DFT results

When Au3Ag3Sn2 (Pmm2) is calculated with DFT (PBEsol), the formation energy per atom is 0.03 eV/atom.